Simulation summary

- sodium–arsenic neutral-atom pair in isolation, lowest state found, head-on (180° c.m. scattering), c.m. energies: scalar-relativistic PBE0 (remark: not checked against measurements) distance of closest approach (at 1000 eV) 0.4483 Å, distance of closest approach (at 3000 eV) 0.2956 Å
- N-doped diamond (Fd-3m) with [N] = 2.8×10²¹ cm⁻³ (1.56 at.% on C sites), periodic doping, neutral charge state, lattice vectors held at pristine r2SCAN values, 3m symmetry at the dopant, SOC off: TASK on r²SCAN geometries (remark: not checked against measurements) share of the conduction band edge on N 5.0 %, spin splitting of the conduction band edge (minority minus majority) -0.258 eV
- rhombohedral alumina in No. 167, α-Al2O3 structure type, uniaxial deformation normal to the (11-20) plane, no Poisson relaxation: DFT-PBEsol true tensile stress (at 1.2% tensile strain) 5.47 GPa, true tensile stress (at 3% tensile strain) 13.1 GPa, true tensile stress (at 6% tensile strain) 24.0 GPa, true tensile stress (at 9% tensile strain) 32.5 GPa, true tensile stress (at 12% tensile strain) 37.8 GPa
- m-zirconia, carbon–vacancy defect pair (C_O–V_O), charge +1, spin 1/2, on the O site with 4 Zr at a mean 2.21 Å and the O site with 3 Zr at a mean 2.09 Å, about C1 symmetry, nucleus: O with 4 Zr at 2.16 to 2.27 Å, 2.62 Å from the atom with the most spin: r²SCAN on HSE06 geometries (remark: this charge is never the stable one; the sign means little, as η is near 1) quadrupole coupling eQVzz/h of ¹⁷O 0.88 MHz